Computed values

crystal, space group, system, functional, computed direct band gap [eV]
MgRb2Cl2I2, I4/mmm, "(100) slab, 10.2 Å thick film", r²SCAN+rVV10, 4.001
celestine (strontium sulfate), -, "(001) slab, 10.3 Å thick film", DFT-PBEsol, 5.363
AuK5Cl4, C2/m, "(100) slab, 12.9 Å thick film", DFT-HSE06, 3.721
BeSnSb2, -, "(110) film, about 11 Å thick (on the ordered crystal's own axes), with P for the outermost Sb", DFT-HSE06, 0.681